Calculated properties

## Sr$_2$CuZn (space group #160)
OFR2 results
energy of formation: -0.2 eV per atom

## RhSn2 (space group Fm-3m)
PBEsol results
energy of formation: -0.4 eV per atom

## Ta$_2$AgPdAl$_2$ (space group #12)
PBEsol results
energy of formation: -0.2 eV per atom

## HgMoN2 (space group P63mc)
AM05 results
remark: doubtful: it includes the strain energy of another functional's geometry
energy of formation: -0.2 eV per atom

## Cd$_2$ZrO$_4$ (space group #74)
LDA results
energy of formation: -2.3 eV per atom

## Ca$_4$HfGe$_3$O$_{12}$ (space group #2)
PBEsol results
energy of formation: -2.6 eV per atom

## RaPtBr6 (space group R-3m)
HSE06 results
energy of formation: -1.2 eV per atom

## LuCuGe (space group P63mc)
HSE06 results
energy of formation: -0.7 eV per atom

## BaPdNiAl (space group R3m)
PBEsol results
energy of formation: -0.5 eV per atom

## La$_2$PtZnN (space group #123)
r2SCAN results
energy of formation: -0.9 eV per atom

## Zr3HfCN3 (space group Amm2)
PBEsol results
energy of formation: -1.7 eV per atom

## PbZnSe2 (space group I-42d)
PBEsol results
energy of formation: -0.4 eV per atom

## In$_2$Au$_3$P$_5$ (space group #160)
r2SCAN results
energy of formation: 0.1 eV per atom

## CaIr2SiSn (space group I4mm)
PBEsol results
energy of formation: -0.7 eV per atom

## CSi$_{13}$ (space group #160)
LDA results
remark: doubtful: it includes the strain energy of another functional's geometry
energy of formation: 0.2 eV per atom

## NaBeAs (space group #129)
PBEsol results
energy of formation: -0.4 eV per atom

## MnWPt$_{10}$ (space group #12)
r2SCAN results
remark: not the ground state
energy of formation: -0.3 eV per atom

## Cs$_2$Li$_2$MgZnS$_4$ (space group #21)
HSE06 results
energy of formation: -1.4 eV per atom

## TiAgZn$_2$ (space group #225)
r2SCAN results
energy of formation: -0.1 eV per atom

## Sc2PbTiO6 (space group R3)
SevenNet-0 (machine-learned potential) results
energy of formation: -2.9 eV per atom

## In$_2$STe$_2$ (space group #9)
r²SCAN+D4 results
remark: doubtful: it includes the strain energy of another functional's geometry
energy of formation: -0.5 eV per atom

## TaAuAl (space group P63/mmc)
RPA@PBEsol results
remark: doubtful: it includes the strain energy of another functional's geometry
energy of formation: -0.2 eV per atom

## CsRbAu$_2$F$_8$ (space group #44)
r²SCAN+D3(BJ)-ATM results
energy of formation: -2.0 eV per atom

## Tl$_2$PtBr$_5$Cl (space group #107)
LDA results
remark: doubtful: it includes the strain energy of another functional's geometry
energy of formation: -0.8 eV per atom

## Ti3Mn (space group Immm)
vdW-DF2 results
energy of formation: -0.2 eV per atom

## InGa3Al3Sb7 (space group R3m)
r2SCAN results
energy of formation: -0.2 eV per atom

## IrRhPt$_{10}$ (space group #12)
r²SCAN-L results
energy of formation: 0.0 eV per atom

## Hg6SeSTe4 (space group C2)
rVV10 results
remark: doubtful: it includes the strain energy of another functional's geometry
energy of formation: 0.0 eV per atom

## Pd$_5$Pb$_7$ (space group #107)
SevenNet-l3i5 (machine-learned potential) results
energy of formation: -0.2 eV per atom

## CdPbF$_6$ (space group #148)
r2SCAN results
energy of formation: -2.2 eV per atom

## ZrTeHCl (space group #160)
SevenNet-0+D3(BJ) (machine-learned potential) results
energy of formation: -1.1 eV per atom

## MoCo$_2$ (space group #227)
HSE06 results
energy of formation: 0.1 eV per atom